Simulation summary

Hf6ZrTiN2 in Fm-3m, no. 225 by AM05 => calculated band gap 0.0 eV
InGa3P2As2 in Cm by B3LYP => calculated band gap 1.7 eV
MgCu3Zn2 in P63/mmc, (10-10) surface, 3.6 Å film by DFT-r2SCAN => calculated band gap 0.0 eV
Zr4NiZn3 in P4/mmm, no. 123, (110) surface, slab thickness = 9.2 Å by DFT-HSE06 => calculated band gap 0.0 eV
K2Al2Se3S in P1 by MN12-SX => calculated band gap 3.5 eV
FePd2Ni6 in C2/m, no. 12 by HSE03 => calculated band gap 0.0 eV
Ba4Pd4Li3AgZn4 in R3m, no. 160 by DFT (LDA) => calculated band gap 0.0 eV
HfIr2In in I4/mmm, no. 139, (100) surface, slab thickness = 6.4 Å by DFT-HSE06 => calculated band gap 0.0 eV